crystal  symmetry  case  method  remark  net p spin on the atom (in its PAW sphere) [electrons]
α-Al2O3  R-3c  N on O's site next to interstitial Cu, charge -1, spin 1/2, about C1 symmetry, nucleus: O with 4 Al at 1.87 to 1.99 Å, 1.91 Å from the atom with the most spin  HSE06  this charge is never the stable one  0.008
monoclinic hafnium(IV) oxide  P2_1/c  S at the O position complexed with Si at the Hf position (S_O–Si_Hf), charge -1, spin 1/2, on the O site with 4 Hf at a mean 2.20 Å, about C1 symmetry, nucleus: O with 3 Hf at 2.08 to 2.15 Å, 2.72 Å from the atom with the most spin  HSE06  this charge is never the stable one  0.013
aluminium nitride  -  Ga at the Al position complexed with Zn at the Al position (Ga_Al–Zn_Al), charge +1, spin 1, about Cs symmetry, nucleus: N with 3 Al at 1.91 Å and 1 Zn at 2.15 Å, with the most spin  HSE06  -  0.385
β-gallium sesquioxide  C2/m  Hg at the Ga position (Hg_Ga), charge +1, spin 1, on the Ga site with 6 O at a mean 2.00 Å, about Cs symmetry, nucleus: O with 3 Ga at 1.89 to 2.13 Å and 1 Hg at 2.14 Å, 2.14 Å from the atom with the most spin  HSE06  -  0.241